Simulation summary

When sodium at an interstitial site neighboring silicon-site carbon in alpha-quartz silicon(IV) oxide [P3221] (charge +1) is calculated with r2SCAN, the Bader charge of O (one atom 2.9 Å from the defect's centre) is -1.64 e, the Bader charge of O (one atom 3.0 Å from the defect's centre) is -1.64 e, the Bader charge of O (one atom 3.3 Å from the defect's centre) is -1.64 e, the Bader charge of Si (one atom 3.4 Å from the defect's centre) is 3.26 e, the Bader charge of O (one atom 3.5 Å from the defect's centre) is -1.64 e and the Bader charge of Si (one atom 3.7 Å from the defect's centre) is 3.26 e.
When a surface O atom (bonded to Ga, and to W of the adsorbate; 0.5 Å below the adsorbate-free surface's top heavy atom) beside the adsorbed product of the step O-H* + WF6 → O-WF5* + HF on amorphous InGaZnO4 with 6.9 OH groups/nm² (coverage 0.86 per nm²) is calculated with r2SCAN on r2SCAN+rVV10 geometries (remark: one small patch, and a learned potential made the glass; the surface is metastable, as it has a lower form; the product may have lower forms), the Bader charge of O (ground state) is -1.05 e and the Bader charge of O (with the core hole, counting its charge) is -0.67 e.
When an O atom (in CO2; bonded to C, and to Si of the surface) of reacted CO2 (turned into CH2NO2 (with NH2 from the slab, on Si)) on amorphous Si3N4 bearing 4.3 NH2 groups and 4.3 NH groups per square nanometer (coverage 0.86 per nm²) is calculated with r2SCAN on r2SCAN+rVV10 geometries (remark: one small patch, and a learned potential made the glass; the surface is metastable, as it has a lower form; other products may be lower), the Bader charge of O (ground state) is -1.41 e, the Bader charge of O (with the core hole, counting its charge) is -0.81 e and the adsorbate's gain of Bader electrons with the core hole (which overstates the charge transfer) is 0.35.
We ran r2SCAN on a missing oxygen atom neighboring hafnium-site zirconium in m-hafnium(IV) oxide (charge +2, on the O site with 3 Hf at 2.04 to 2.14 Å, atom: O with 2 Hf at 2.03 to 2.15 Å and 1 Zr at 2.12 Å, 2.1 Å from the defect) and found that its Bader charge of O (ground state) is -1.32 e and its change in the Bader charge of O (from the perfect crystal) is -0.03 e.
We ran r2SCAN on S on O's site next to a vacancy of O in wurtzite ZnO [P63mc] (charge 0, atom: O with 4 Zn at 1.96 to 1.97 Å, 3.3 Å from the defect) and found that its Bader charge of O (ground state) is -1.27 e and its change in the Bader charge of O (from the perfect crystal) is 0.00 e.
When hydrogen at an interstitial site neighboring a missing oxygen atom in sapphire (aluminum(III) oxide) (charge -3, atom: O with 3 Al at 1.75 to 1.84 Å, 2.9 Å from the defect) is calculated with r2SCAN (remark: leaves out electrons in basins with no nucleus), the Bader charge of O (ground state) is -1.67 e and the change in the Bader charge of O (from the perfect crystal) is 0.00 e.
When an added O atom (bonded to 6 W at 1.95 to 2.63 Å; 3.3 Å into the electrode from the electrode's outer plane) at interstitial O (3.3 Å into the electrode from the electrode's outer plane) in a stack of amorphous Al2O3 sandwiched between W(110) electrodes with 6.2 additional O atoms/nm² is calculated with r2SCAN (remark: one small model of the interface; the stack has a lower, rebuilt form), the Bader charge of O (ground state) is -1.32 e.
When an O atom (in OH; bonded to H, and to Si and Ti of the surface; donating an H bond to O) of reacted H2O2 (split into OH (on Ti) and OH (on Si and Ti)) on clean C54 TiSi2(001) surface (coverage 0.64 per nm²) is calculated with r2SCAN on r2SCAN+rVV10 geometries (remark: the thin slab distorts; the surface is metastable, as it has a lower form; other products may be lower), the Bader charge of O (ground state) is -1.49 e, the Bader charge of O (with the core hole, counting its charge) is -0.94 e and the adsorbate's gain of Bader electrons with the core hole (which overstates the charge transfer) is 0.35.
When an O atom (bonded to 2 Ge of the surface) of reacted N2O (split into N2 (with no bond to the surface) and O (on Ge)) on clean (100) surface of germanium with p(2×2) ordering of buckled dimers (coverage 0.78 per nm²) is calculated with r2SCAN on r2SCAN+rVV10 geometries (remark: other products may be lower), the Bader charge of O (ground state) is -1.24 e, the Bader charge of O (with the core hole, counting its charge) is -0.78 e and the adsorbate's gain of Bader electrons with the core hole (which overstates the charge transfer) is 0.52.
When an O atom (in CO2; bonded to C, and to Si of the surface) of reacted CO2 (inserted into a surface Ge-Si bond) on Si0.5Ge0.5(100) passivated with OH on the Si end and H on the Ge end of every dimer, switching sides from one dimer to the next in the row (coverage 0.82 per nm²) is calculated with r2SCAN on r2SCAN+rVV10 geometries (remark: one random arrangement of the alloy; other products may be lower), the Bader charge of O (ground state) is -1.41 e, the Bader charge of O (with the core hole, counting its charge) is -0.82 e and the adsorbate's gain of Bader electrons with the core hole (which overstates the charge transfer) is 0.41.
We ran r2SCAN on r2SCAN+rVV10 geometries on a surface O atom (bonded to O and 3 Zr; 1.1 Å below the adsorbate-free surface's top heavy atom) beside reacted F2 (split into 2 × F (on Zr)) on hydroxylated (-111) face of monoclinic-phase ZrO2 bearing 4.5 bridging OH groups per square nanometer (coverage 0.75 per nm²) (remark: other products may be lower) and found that its Bader charge of O (ground state) is -0.71 e.
When an O atom (in Cl2MoO; bonded to Mo, and to Si of the surface) of reacted MoOCl4 (split into Cl2MoO (on Si) and 2 × Cl (on Si)) on clean (100) surface of silicon with p(2×2) ordering of buckled dimers (coverage 0.85 per nm²) is calculated with r2SCAN on r2SCAN+rVV10 geometries (remark: other products may be lower; less sure, as electrons probably drifted into a level that the hole pulls down), the Bader charge of O (with the core hole, counting its charge) is -0.81 e and the adsorbate's gain of Bader electrons with the core hole (which overstates the charge transfer) is 0.44.